clean Si(100)-p(2×2) surface with asymmetric dimers, C atom (in C6H16NSi; bonded to 3 H and C; one of 4 alike) of reacted SiH3(NiPr2) (split into C6H16NSi (on Si) and H (on Si)), coverage 0.85 per nm² by r2SCAN ΔSCF on r2SCAN+rVV10 geometries (remark: not checked against measurements; other products may be lower) → core-level C 1s binding-energy shift (relative to C bonded to 3 H and C in gaseous SiH3(NiPr2)) 0.18 eV, initial-state part of the C 1s shift (relative to C bonded to 3 H and C in gaseous SiH3(NiPr2)) 1.57 eV, final-state (screening) part of the C 1s shift (relative to C bonded to 3 H and C in gaseous SiH3(NiPr2)) -1.39 eV
substitutional Ni at the Al site of the Σ5 (210)[001] symmetric tilt grain boundary in CsCl-type NiAl, one antisite atom per 0.73 nm² by r2SCAN (remark: not checked against measurements; the host has moments that may be an artifact) → Rice-Wang change in the work of separation per antisite atom (negative if embrittling) (antisite atom left where the cleavage finds it) 0.74 eV, change in the work of separation per area (antisite atom left where the cleavage finds it) 0.16 J/m², free-surface segregation energy from a substitutional site in bulk NiAl (negative if bound) (antisite atom left where the cleavage finds it) 0.40 eV
2H-AlN, chromium at the aluminum position by HSE06 → distance from the Cr atom to its nearest neighbour, N (charge +2) 1.78 Å, displacement of the Cr atom from the lattice site (charge +2) 0.02 Å, distance from the Cr atom to its nearest neighbour, N (charge +1) 1.86 Å, displacement of the Cr atom from the lattice site (charge +1) 0.04 Å, distance from the Cr atom to its nearest neighbour, N (charge 0) 1.95 Å, displacement of the Cr atom from the lattice site (charge 0) 0.07 Å
Cl at the asymmetric 61.9° grain boundary (1 -5 5)/(-7 -1 1) (Σ17) in fluorite CoSi2, lowest arrangement found, 3.96 solute atoms per nm² by RPBE (remark: not checked against measurements; the solute changed the boundary's structure; a lower structure may exist) → segregation energy from its most stable site in bulk CoSi2 (negative if bound) (mean per solute atom) -4.33 eV
shorted FeCAP made of (001)-oriented Pca21 Hf₀.₅Zr₀.₅O₂ and (111)-oriented, zirconium-terminated ZrN electrodes, 8 cation planes thick, ordered alloy, rock-salt ZrN strained to fit the film, abrupt single-domain model, polarization counted from cubic fluorite, at the interface that the polarization points away from by r2SCAN+rVV10 (remark: not checked against measurements; the electrode is strained by up to 6.7%) → distance from the film's outermost cations to the electrode's first plane 2.92 Å, buckling of the electrode's first plane 0.19 Å, Bader charge of the nearer half of the electrode 5.95 e/nm², mean Bader charge of the film's outermost O -1.40 e, greatest height of the film's O beyond its outermost cations 1.59 Å
Hf(OiPr)4 adsorbed on TiN(111), with a full layer of O in the places of the next N, coverage 0.68 per nm², reacted: split into HfC9H21O3 (on O) and C3H7O (on Ti), 1 Hf-O bond opened by r2SCAN+rVV10 (remark: not checked against measurements; an idealized termination; counts from the monomer, though the vapour can be largely dimers; other products may be lower) → reactive adsorption energy from the gas (negative if exothermic) -2.95 eV
wurtzite-type GaN with magnesium substituted on 16.7% and niobium on 8.33% of the cation sites, stress-free, one quasi-random Ga36Mg8Nb4N48 cell, uniform polarization reversal through the layered hexagonal structure by r2SCAN+rVV10 (remark: this method missed its lab check; real films switch at far lower fields) → intrinsic coercive field from the path's steepest slope (forward) 31.8 MV/cm, intrinsic coercive field from the path's steepest slope (backward) 30.2 MV/cm
cubic InP [#216], interstitial molybdenum by r2SCAN+rVV10 (remark: the spin is unsure; a lower state may be missing) → unpaired electrons (charge +3) 3, unpaired electrons (charge +2) 4, unpaired electrons (charge +1) 5, local moment on the Mo atom (charge +3, in its PAW sphere) 2.07 μB, local moment on the Mo atom (charge +2, in its PAW sphere) 2.58 μB, local moment on the Mo atom (charge +1, in its PAW sphere) 3.06 μB